DFT results

| Formula | Method | Hf-C distance (new bond in the first product) [Å] | Hf-C Mayer bond order (new bond in the first product) | Hirshfeld charge on the Hf in the first product [e] | Zn-N distance (new bond in the second product) [Å] | Zn-N Mayer bond order (new bond in the second product) | Hirshfeld charge on the Zn in the second product [e] |
|---|---|---|---|---|---|---|---|
| gas-phase ligand exchange Hf(N(CH3)2)4 + Zn(C2H5)2 → Hf(N(CH3)2)3(C2H5) + Zn(N(CH3)2)(C2H5) | ωB97X-D3(BJ) | 2.26 | 0.99 | 0.68 | 1.82 | 0.98 | 0.50 |